Ni2B (I4/mcm): theory against experiment

Band gap: lab: 0 eV (metallic, no gap) | calculated: optB88-vdW 0.00 eV; r²SCAN 0.00 eV; PBEsol 0.00 eV; LDA 0.00 eV; HSE12s 0.00 eV; LAK 0.00 eV; MS1 0.00 eV; v2-sregTM 0.00 eV; mBEEF 0.00 eV; PBE 0.00 eV; revPBE 0.00 eV; LDA (VWN) 0.00 eV; HSE06 0.00 eV; SCAN 0.00 eV